With DFT (r2SCAN), we obtain for ScFe2B2 (I4/mmm) a states at the Fermi level per eV per atom of its element (Sc 3d) of 0.37, a states at the Fermi level per eV per atom of its element (Fe 3d) of 0.41 and a states at the Fermi level per eV per atom of its element (B 2p) of 0.23.